DFT results

MgHgTe2 [Pmn21]
functional: TPSSh
calculated band gap: 1.27 eV

LaNiSb [P6₃/mmc]
functional: PET-OMat-S (machine-learned potential)
volume: 23.9 Å³ per atom